Calculated properties

Q: What does HSE06 ΔSCF on r²SCAN+rVV10 geometries give for a Zr atom (in a molecule with no bond to the surface; bonded to 4 N) of intact adsorbed Zr(NEtMe)4 on β-Si3N4(0001) with 6.0 NH2 and 6.0 NH per nm² (coverage 0.67 per nm²) (remark: not checked against measurements; less sure for a transition metal in a compound)?
A: The core-level Zr 3d5/2 binding-energy shift (relative to Zr bonded to 4 N in gaseous Zr(NEtMe)4) is -0.54 eV.

Q: What does r²SCAN ΔSCF on r²SCAN+rVV10 geometries give for a surface Zr atom (bonded to 6 O, and to Cl of the adsorbate; 1.6 Å below the adsorbate-free surface's top heavy atom; one of 2 alike) beside the adsorbed product of the step O-H* + BCl3 → O-BCl2* + HCl on ZrO2(-111) (monoclinic, hydroxylated, bridging OH at 4.5 nm⁻²) (coverage 0.75 per nm²) (remark: its lab check passed, but had no case like this; the product may have lower forms; less sure for a transition metal in a compound)?
A: The Zr 3d5/2 chemical shift referenced to the substrate's own Zr 3d5/2 line is 0.07 eV, the initial-state contribution to the Zr 3d5/2 core-level shift relative to the substrate peak is -0.02 eV and the final-state component of the Zr 3d5/2 CLS (referenced to the substrate line) is 0.09 eV.

Task: estimate the RPBE ΔSCF on r²SCAN+rVV10 geometries result for a Zr atom (bonded to 3 N, H and 2 C, and to W of the surface) of intact adsorbed ZrCp(NMe2)3 on bare W(110) (coverage 0.88 per nm²) (remark: not checked against measurements; partly dissociated, with a bond stretched by over 18%; less sure for a transition metal in a compound).
Answer: core-level Zr 3d5/2 binding-energy shift (relative to Zr bonded to 3 N and 5 C in gaseous ZrCp(NMe2)3, after adding the adsorbate-free surface's work function) -0.65 eV

Q: What does RPBE ΔSCF on r²SCAN+rVV10 geometries give for a Zr atom (bonded to 3 N and 5 C, and to N of the surface) of intact adsorbed ZrCp(NMe2)3 on clean cubic TaN(100) in a distorted geometry (coverage 0.65 per nm²) (remark: not checked against measurements; the thin slab distorts; the surface is metastable, as it has a lower form; the slab is probably too thin, so it may be 0.4 eV off; less sure for a transition metal in a compound)?
A: The core-level Zr 3d5/2 binding-energy shift (relative to Zr bonded to 3 N and 5 C in gaseous ZrCp(NMe2)3, after adding the adsorbate-free surface's work function) is -1.64 eV.